When the reaction C11H19O2* + H2 → Hthd + H* at a full inhibitor layer of 2,2,6,6-tetramethyl-3,5-heptanedione (enol) (bound by Hthd + NH2* → C11H19O2* + NH3; 1.7 per nm²) on NH₂/NH-terminated amorphous Si₃N₄ (4.3 NH₂/nm², 4.3 NH/nm²) (1.16 nm² supercell, gas pressure 10 Pa) is calculated with transition-state theory on ωB97M-V//r2SCAN+rVV10 (remark: r2SCAN+rVV10 missed its lab check on layers' densities and losses; crowded by its periodic images; its edge-sharing tetrahedra may be unusually reactive; one patch of a glass that a learned potential made; the slab has a lower form), the log10 of the net rate per site in s⁻¹, ignoring competing reactions (150 °C) is -23.7, the log10 of the net rate per site in s⁻¹, ignoring competing reactions (250 °C) is -18.8, the log10 of the net rate per site in s⁻¹, ignoring competing reactions (350 °C) is -15.5 and the log10 of the net rate per site in s⁻¹, ignoring competing reactions (450 °C) is -13.1.
We ran transition-state theory on r2SCAN+rVV10 on the reaction [C2H5O]* + MoF6 → F* + [C2H5O]MoF5 at a full inhibitor layer of ethanol (bound by EtOH + OH* → C2H5O* + H2O; 3.4 per nm²), less one molecule per cell, on amorphous SiO2 with 4.1 OH per nm² (1.45 nm² cell, gas at 10 Pa) (remark: not checked against measurements; one patch of a glass that a learned potential made; the slab has a lower form; with estimated vibrations) and found that its log10 of the net rate per site in s⁻¹, ignoring competing reactions (250 °C) is -8.0, its log10 of the net rate per site in s⁻¹, ignoring competing reactions (400 °C) is -6.4 and its log10 of the net rate per site in s⁻¹, ignoring competing reactions (550 °C) is -5.4.
When the reaction IiPr → C9H15N2* + H* (by C-H scission; IiPr = 1,3-diisopropylimidazol-2-ylidene) on bare Ru(0001) (1.01 nm² cell, gas at 10 Pa) is calculated with transition-state theory on rev-vdW-DF2//r2SCAN+rVV10 (remark: this method missed its lab check on sticking probabilities; assumes that the H is carried off; crowded by its periodic images), the log10 of the net rate per site in s⁻¹, ignoring competing reactions (150 °C) is 4.3, the log10 of the net rate per site in s⁻¹, ignoring competing reactions (250 °C) is 4.3, the log10 of the net rate per site in s⁻¹, ignoring competing reactions (350 °C) is 4.2 and the log10 of the net rate per site in s⁻¹, ignoring competing reactions (450 °C) is 4.2.
We ran transition-state theory on HSE06-D3(BJ)//r2SCAN+rVV10 on the reaction O-H* + Ru(EtCp)2 → O-Ru(EtCp)* + EtCpH (Ru(EtCp)2 = bis(ethylcyclopentadienyl)ruthenium) at a full inhibitor layer of bis(dimethylamino)dimethylsilane (bound by SiMe2(NMe2)2 + H* → SiC4H12N* + C2H7N; 1.7 per nm²) on a-HfO₂ slab with 6.7 surface OH per nm² (1.19 nm² supercell, gas pressure 10 Pa) (remark: not checked against measurements; a surface atom is drawn up, over an unknown barrier; an unconfirmed saddle; one patch of a glass that a learned potential made; the separated products may be too high; with estimated vibrations) and found that its log10 of the net rate per site in s⁻¹, ignoring competing reactions (150 °C) is -40.1, its log10 of the net rate per site in s⁻¹, ignoring competing reactions (250 °C) is -32.8 and its log10 of the net rate per site in s⁻¹, ignoring competing reactions (350 °C) is -27.8.